Simulation summary

Within r2SCAN, Ir3SeSTe4 (Cm) is found to have a mean separation ⟨d⟩ between selenium and its 3 closest neighbors of 2.546 Å and a mean separation ⟨d⟩ between sulfur and its 3 closest neighbors of 2.451 Å.
A (100)-oriented surface of BaGa$_3$Pt (I4mm, #107) (13.4 Å thick film) was studied in HSE06, where its D(E) averaged from about 0.2 eV below to about 0.2 eV above E$_F$ equals 0.484 states/eV per atom.
Within PET-OMat-S (machine-learned potential), Mo$_3$V (Fm$\bar{3}$m, #225) is found to have a polycrystalline shear modulus in the Voigt-Reuss-Hill approximation of 92.31 GPa, a Hill Young's modulus E$_H$ of 245.1 GPa, an elastic stiffness coefficient c$_{11}$ of 407.4 GPa, an elastic stiffness coefficient c$_{12}$ of 151.3 GPa, an elastic stiffness coefficient c$_{44}$ of 73.99 GPa and a ν (Hill average) of 0.327.
Within PBEsol, a (010)-oriented surface of Sc$_6$Se$_5$Si (C2/m, #12) (11.5 Å thick film) is found to have a surface energy of 0.93 J m⁻².
Within HSE06, a (010)-oriented surface of GeRhSc (Pnma, #62) (8.2 Å thick film) is found to have a D(E) averaged from about 0.2 eV below to about 0.2 eV above E$_F$ of 0.444 states/eV per atom.
Within r2SCAN, Br$_{Te}$ in SeTeZn$_2$ (I$\bar{4}$2d, #122) (site fraction 1/8) is found to have an a-axis length of 5.913 Å, a length of lattice vector c of 11.77 Å, a doped-site bond distance d$_{avg}$, averaged over the 4 nearest neighbours of 2.713 Å and a relative change in volume per atom of 0.775 %.
A (100)-oriented surface of Ga$_2$OY$_4$ (I4/mmm, #139) (6.7 Å thick film) was studied in PBEsol, where its theoretical band-gap energy equals 0.00 eV.
Ba$_4$O$_3$S (P$\bar{4}$3m, #215) was studied in r2SCAN, where its incompressibility equals 45 GPa.
Within HSE12s, Co$_8$Mo (I4/mmm, #139) is found to have a magnetic moment of 1.73 Bohr magnetons per atom.
Mo$_2$TaW (Imm2, #44) was studied in HISS, where its theoretical band-gap energy equals 0.00 eV.
Within r2SCAN, neutral V$_{P}$ (site 3 of 8) in Al$_3$Ga$_5$P$_8$ (Pm, #6) (32 atoms per supercell) (remark: doubtful) is found to have a total magnetic moment per cell of 0.333 μB and a max. atomic spin moment m$_s$ of 0.042 μB.
Within HSEsol, the (010) surface of MgBi2O4 (C2/m) (8.4 Å film) is found to have an IP of 5.91 eV.